DFT results

The (10-2) surface of P3N5 [P21/c] was studied in DFT (r2SCAN), where its surface energy equals 0.63 J/m2.

Within the RPA on the spins' coupling (on r²SCAN+U's orbitals), TiV2O4 [No. 164] is found to have a lead of parallel spins by the RPA of -241 meV per magnetic atom.

FeZn [No. 123] was studied in DFT (r2SCAN), where its formation energy equals -0.01 eV/atom.

Sc2RhIr4AlB2 [P4/mbm] was studied in DFT (r2SCAN), where its net magnetic moment equals 0.00 μB/atom.

Within DFT (r2SCAN), CoPd11Si4 [No. 6] is found to have a largest atomic moment of 1.78 μB, a magnetisation of 0.00 T, a size of the spin polarisation at Fermi level of 0.00 % and a lead of parallel spins over the best other order of -31 meV per magnetic atom.

Within r²SCAN+rVV10, Cu3Si2Bi3 [No. 1] is found to have a volume of 21.6 Å³/atom.

Fe3Pd4Al8 [Pm-3m] was studied in DFT (r2SCAN), where its net magnetic moment equals 0.08 μB/atom.

Within DFT (r2SCAN), SrW2O7 [P1] is found to have a volume of 14.3 Å³/atom.